DFT results

According to DFT (r2SCAN), a dilute Ni solute in Hf3SiC (Cmcm) has a solution energy of Ni of 0.11 eV, a solution energy of Ni at the solubility limit of 1.00 eV and a V(cell with one Ni solute) − V(pristine cell) of -0.7 Å3.

At the DFT (r2SCAN) level, a dilute Ni impurity in Co5Fe6Mn (Cmmm) shows a solution energy of Ni of -0.74 eV, a solution energy of Ni at the solubility limit of -0.29 eV and a V(cell with one Ni solute) − V(pristine cell) of -2.0 Å3.

At the DFT (r2SCAN) level, a dilute Ni impurity in AlCu3 (Pmmn) shows a solution energy of Ni of -0.40 eV, a solution energy of Ni at the solubility limit of 0.30 eV, a V(cell with one Ni solute) − V(pristine cell) of -1.7 Å3 and a binding energy Eb of the Ni–vacancy pair of -0.01 eV.

According to DFT (r2SCAN), a dilute Ni impurity in IrCo3 (Pm-3m) has a solution energy of Ni of 0.00 eV, a solution energy of Ni at the solubility limit of 0.08 eV and a V(cell with one Ni solute) − V(pristine cell) of -4.5 Å3.